Computed values

Calculations on HfTaSnSe6 (Cm) with r2SCAN+D3(BJ) yield an enthalpy of formation of -0.9 eV/atom.
Calculations on Au3PSe4 (Pmn21) with PET-MAD-S 1.6 (machine-learned potential) yield an enthalpy of formation of 0.0 eV/atom.